Simulation summary

ZrPtAl (Pnma); r²SCAN; reflectance (λ = 450 nm) 45 %; reflectance (λ = 550 nm) 49 %; reflectance (λ = 633 nm) 52 %; reflectance (λ = 650 nm) 53 %
CaAu4Zn2 (I4/mmm); r²SCAN; reflectance (λ = 450 nm) 67 %; reflectance (λ = 550 nm) 70 %; reflectance (λ = 633 nm) 72 %; reflectance (λ = 650 nm) 71 %
Zr5InSn3 (P6_3/mcm); r²SCAN; reflectance (λ = 450 nm) 45 %; reflectance (λ = 550 nm) 48 %; reflectance (λ = 633 nm) 52 %; reflectance (λ = 650 nm) 53 %
Ti2MoNi (P4/mmm); r²SCAN; reflectance (λ = 450 nm) 55 %; reflectance (λ = 550 nm) 64 %; reflectance (λ = 633 nm) 62 %; reflectance (λ = 650 nm) 61 %
In4SbTe3 (I4/mmm); r²SCAN+rVV10; reflectance (λ = 450 nm) 61 %; reflectance (λ = 550 nm) 52 %; reflectance (λ = 633 nm) 47 %; reflectance (λ = 650 nm) 45 %
CeMnAl2 (Cmcm); r²SCAN; reflectance (λ = 450 nm) 49 %; reflectance (λ = 550 nm) 51 %; reflectance (λ = 633 nm) 52 %; reflectance (λ = 650 nm) 52 %
TiRhPt2 (P4/mmm); r²SCAN; reflectance (λ = 450 nm) 72 %; reflectance (λ = 550 nm) 63 %; reflectance (λ = 633 nm) 64 %; reflectance (λ = 650 nm) 64 %
Y3RhIr2ZnSn2 (Amm2); r²SCAN; reflectance (λ = 450 nm) 50 %; reflectance (λ = 550 nm) 45 %; reflectance (λ = 633 nm) 47 %; reflectance (λ = 650 nm) 48 %
Sc4RhZn2In (R-3m); r²SCAN; reflectance (λ = 450 nm) 42 %; reflectance (λ = 550 nm) 45 %; reflectance (λ = 633 nm) 46 %; reflectance (λ = 650 nm) 47 %
9M-barium iridate; r²SCAN; reflectance (λ = 450 nm) 18 %; reflectance (λ = 550 nm) 14 %; reflectance (λ = 633 nm) 22 %; reflectance (λ = 650 nm) 26 %
CaCu2As2 (I4/mmm); r²SCAN; reflectance (λ = 450 nm) 42 %; reflectance (λ = 550 nm) 42 %; reflectance (λ = 633 nm) 41 %; reflectance (λ = 650 nm) 41 %
CaPtIn4 (Cmcm); r²SCAN; reflectance (λ = 450 nm) 63 %; reflectance (λ = 550 nm) 66 %; reflectance (λ = 633 nm) 66 %; reflectance (λ = 650 nm) 66 %
CaRu2GeAs (I4mm); r²SCAN; reflectance (λ = 450 nm) 38 %; reflectance (λ = 550 nm) 44 %; reflectance (λ = 633 nm) 47 %; reflectance (λ = 650 nm) 46 %
TaNi2Pd (I4/mmm); r²SCAN; reflectance (λ = 450 nm) 57 %; reflectance (λ = 550 nm) 55 %; reflectance (λ = 633 nm) 55 %; reflectance (λ = 650 nm) 55 %
LaYSc2Se4 (P2/m); r²SCAN; reflectance (λ = 450 nm) 10 %; reflectance (λ = 550 nm) 37 %; reflectance (λ = 633 nm) 56 %; reflectance (λ = 650 nm) 60 %
HfPdIn (P-62c); r²SCAN; reflectance (λ = 450 nm) 49 %; reflectance (λ = 550 nm) 57 %; reflectance (λ = 633 nm) 53 %; reflectance (λ = 650 nm) 53 %
Ti2PtGa (P4/mmm); r²SCAN; reflectance (λ = 450 nm) 50 %; reflectance (λ = 550 nm) 55 %; reflectance (λ = 633 nm) 54 %; reflectance (λ = 650 nm) 54 %
EuZn2Si2 (I4/mmm); r²SCAN; reflectance (λ = 450 nm) 49 %; reflectance (λ = 550 nm) 51 %; reflectance (λ = 633 nm) 51 %; reflectance (λ = 650 nm) 50 %
La2Pt6ZnP (Pmmn); r²SCAN; reflectance (λ = 450 nm) 49 %; reflectance (λ = 550 nm) 51 %; reflectance (λ = 633 nm) 52 %; reflectance (λ = 650 nm) 52 %
Ta2Rh9Zn (P4/mmm); r²SCAN; reflectance (λ = 450 nm) 59 %; reflectance (λ = 550 nm) 62 %; reflectance (λ = 633 nm) 62 %; reflectance (λ = 650 nm) 61 %
TiVGeN (P-3m1); r²SCAN; reflectance (λ = 450 nm) 50 %; reflectance (λ = 550 nm) 55 %; reflectance (λ = 633 nm) 56 %; reflectance (λ = 650 nm) 55 %
Ca3Au2Al7 (R-3m); r²SCAN; reflectance (λ = 450 nm) 57 %; reflectance (λ = 550 nm) 58 %; reflectance (λ = 633 nm) 63 %; reflectance (λ = 650 nm) 63 %
La2MgNiBi (P4/mmm); r²SCAN+rVV10; reflectance (λ = 450 nm) 51 %; reflectance (λ = 550 nm) 51 %; reflectance (λ = 633 nm) 49 %; reflectance (λ = 650 nm) 48 %
La4RhPtBr2 (P2/m); r²SCAN+rVV10; reflectance (λ = 450 nm) 32 %; reflectance (λ = 550 nm) 30 %; reflectance (λ = 633 nm) 30 %; reflectance (λ = 650 nm) 33 %
TiCuP (Pnma); r²SCAN; reflectance (λ = 450 nm) 44 %; reflectance (λ = 550 nm) 44 %; reflectance (λ = 633 nm) 48 %; reflectance (λ = 650 nm) 50 %
Mg2Rh5SnP2 (P4/mbm); r²SCAN; reflectance (λ = 450 nm) 47 %; reflectance (λ = 550 nm) 52 %; reflectance (λ = 633 nm) 53 %; reflectance (λ = 650 nm) 53 %
Er4Os7Ge6 (Im-3m); r²SCAN; reflectance (λ = 450 nm) 43 %; reflectance (λ = 550 nm) 46 %; reflectance (λ = 633 nm) 46 %; reflectance (λ = 650 nm) 49 %
Ti2Ni3CuAl2 (P3m1); r²SCAN; reflectance (λ = 450 nm) 53 %; reflectance (λ = 550 nm) 55 %; reflectance (λ = 633 nm) 56 %; reflectance (λ = 650 nm) 55 %
Zr2NiRhCu2In2 (P-4m2); r²SCAN; reflectance (λ = 450 nm) 48 %; reflectance (λ = 550 nm) 43 %; reflectance (λ = 633 nm) 46 %; reflectance (λ = 650 nm) 46 %
Sr2Tc2Si2C (C2/m); r²SCAN; reflectance (λ = 450 nm) 40 %; reflectance (λ = 550 nm) 44 %; reflectance (λ = 633 nm) 44 %; reflectance (λ = 650 nm) 44 %
Sr2Pd3ZnAl4 (P-4m2); r²SCAN; reflectance (λ = 450 nm) 64 %; reflectance (λ = 550 nm) 72 %; reflectance (λ = 633 nm) 71 %; reflectance (λ = 650 nm) 71 %
La2Pd4Pt2Si (I4/mmm); r²SCAN; reflectance (λ = 450 nm) 45 %; reflectance (λ = 550 nm) 46 %; reflectance (λ = 633 nm) 52 %; reflectance (λ = 650 nm) 53 %